Calculated properties

According to r2SCAN, Cd1 Mg3 Se6 Zn2 (Cm) (on the lattice of Mg3CdZn2S6) has an effective mass of electrons of 0.19 m₀.